{"formula": "Hf4InGa", "sg": "C2/m, monoclinic", "xc": "PET-OMat-S (machine-learned potential)", "V/N [Å3/atom]": 21}
{"formula": "Ru2AuAl3", "sg": "P4/mmm", "xc": "DFT (PBEsol)", "remark": "doubtful", "EPC constant λ": 0.168}
{"formula": "SrSnO3", "sg": "Imma", "xc": "r2SCAN meta-GGA", "maximum first-shell bond length around strontium [angstrom]": 2.618}
{"formula": "Zr2Fe2Al", "sg": "Immm, orthorhombic", "case": "+3% uniaxial strain along [100], other dimensions held", "xc": "HSE12", "softest optical mode frequency at q = 0 (negative if unstable) [cm⁻¹]": 142.4}
{"formula": "Ge2SnN4", "sg": "R3m, rhombohedral", "xc": "HSEsol", "computed minimum vertical band gap [eV]": 2.263}
{"formula": "Ti2Ru3PtAl2", "sg": "I-4m2", "xc": "PET-MAD-S 1.6 (machine-learned potential)", "softest optical mode frequency at q = 0 (negative if unstable) [cm⁻¹]": 126.6}
{"formula": "InGa3BSb5", "sg": "R3m, rhombohedral", "xc": "r2SCAN meta-GGA", "unit cell dimension a [angstrom]": 4.275, "lattice parameter c [angstrom]": 52.87, "crystal density [g/cm3]": 5.617, "average distance from each atom to its closest neighbor [angstrom]": 2.566}
{"formula": "TaNb2W3C3", "sg": "P3m1, trigonal", "xc": "r2SCAN meta-GGA", "N(E) within ~0.2 eV of EF [states/eV per atom]": 0.338}